Computed values

1. CsIn3Bi (space group P4/nmm, #129): r²SCAN+rVV10 density 6.71 g/cm3, energy relative to the most stable decomposition products 100 meV per atom, cohesive energy E_c 2.44 eV/atom, N(E_F) 0.57 per eV per atom